First-principles data

Compound; Case; Theory; Remark; Result
aqueous Si(OSiH3)2(OH)-OSiH3 + H3PO4 + H3O⁺ reaction (Si–O cleavage, SiO2 cluster model); extra explicit H2O: 3, etchant: 1 mol/L, preassociated, mechanism: associative; ωB97M-V/C-PCM//B3LYP-D4; "this method missed its lab check; the change with temperature is unreliable"; "log10 of the Eyring rate constant per bond (s⁻¹) at 80 °C and 1 M preassociated etchant -0.3; log10 of the Eyring rate constant per bond (s⁻¹) at 160 °C and 1 M preassociated etchant 0.0"
hydrolysis of the Ge–Si bond in the SiGe cluster model GeF3-SiH3 by H2O in aqueous solution; associative route in pure H₂O, 3 explicit waters in addition to the reactants; LC-ωPBE-D3(BJ)/SMD//B3LYP-D4; "this method missed its lab check; the change with temperature is unreliable; ωB97M-V's barriers for Ge and SiGe are far above those from measured etch rates"; "base-10 logarithm of the per-bond Eyring rate (s⁻¹) in neat water at 80 °C -16.2; base-10 logarithm of the per-bond Eyring rate (s⁻¹) in neat water at 160 °C -12.3"